orthorhombic CdYKTe₃ in Cmcm, #63 by r2SCAN => electronic dielectric permittivity ε_el (r2SCAN meta-GGA) 6.37
trigonal Mg₂SrP₂ in P3̄m1, #164 by r2SCAN => electronic dielectric permittivity ε_el (r2SCAN meta-GGA) 6.81
trigonal Ag₂BaTe₂ in P3̄m1, #164 by r2SCAN => electronic dielectric permittivity ε_el (r2SCAN meta-GGA) 8.14
Na3LiTi2O6 in C2/c by r2SCAN => electronic dielectric permittivity ε_el (r2SCAN meta-GGA) 3.99
SrBi2O6 in P-31m by r2SCAN => electronic dielectric permittivity ε_el (r2SCAN meta-GGA) 4.05
trigonal Hf₂GaSr₂N₅ in P3m1, #156 by r2SCAN => electronic dielectric permittivity ε_el (r2SCAN meta-GGA) 7.73
rhombohedral GaGeSiAs in R3m, #160 by r2SCAN => electronic dielectric permittivity ε_el (r2SCAN meta-GGA) 12.60
rhombohedral Ba₂AsBr in R3̄m, #166 by r2SCAN => electronic dielectric permittivity ε_el (r2SCAN meta-GGA) 5.41
monoclinic Sc₇Na₃S₁₂ in C2/m, #12 by r2SCAN => electronic dielectric permittivity ε_el (r2SCAN meta-GGA) 6.15
orthorhombic TaBiSr₂O₆ in Cmc2₁, #36 by r2SCAN => electronic dielectric permittivity ε_el (r2SCAN meta-GGA) 3.54
rhombohedral HfZnF₆ in R3̄, #148 by r2SCAN => electronic dielectric permittivity ε_el (r2SCAN meta-GGA) 2.20
triclinic Sb₂AsO₈P in P1̄, #2 by r2SCAN => electronic dielectric permittivity ε_el (r2SCAN meta-GGA) 3.56
monoclinic AlHgS₂ in C2/m, #12 by r2SCAN => electronic dielectric permittivity ε_el (r2SCAN meta-GGA) 5.75
trigonal Zn₂P₂Se₆ in P3̄1m, #162 by r2SCAN => electronic dielectric permittivity ε_el (r2SCAN meta-GGA) 7.66
cubic TiBaO₃ in Pm3̄m, #221 by r2SCAN => electronic dielectric permittivity ε_el (r2SCAN meta-GGA) 6.04; vs experiment: TiBaO3 (P4mm): electronic permittivity = 5.76 (square of refractive index)
cubic CaLiSb in F4̄3m, #216 by r2SCAN => electronic dielectric permittivity ε_el (r2SCAN meta-GGA) 6.33
orthorhombic Cs₂TeSe₂ in Cmc2₁, #36 by r2SCAN => electronic dielectric permittivity ε_el (r2SCAN meta-GGA) 5.69
Na2ZnSiS4 in I-4 by r2SCAN => electronic dielectric permittivity ε_el (r2SCAN meta-GGA) 4.10
orthorhombic AlLaSr₂O₅ in Ima2, #46 by r2SCAN => electronic dielectric permittivity ε_el (r2SCAN meta-GGA) 3.71
trigonal ThCs₂Cl₆ in P3̄m1, #164 by r2SCAN => electronic dielectric permittivity ε_el (r2SCAN meta-GGA) 2.83
CsNbB2O6 in Pmn21 by r2SCAN => electronic dielectric permittivity ε_el (r2SCAN meta-GGA) 3.23
rhombohedral Zr₂Se₃S in R3̄m, #166 by r2SCAN => electronic dielectric permittivity ε_el (r2SCAN meta-GGA) 10.28
CsKLa2O4 in Pm by r2SCAN => electronic dielectric permittivity ε_el (r2SCAN meta-GGA) 3.65
rhombohedral TlAsO₃ in R3̄, #148 by r2SCAN => electronic dielectric permittivity ε_el (r2SCAN meta-GGA) 3.47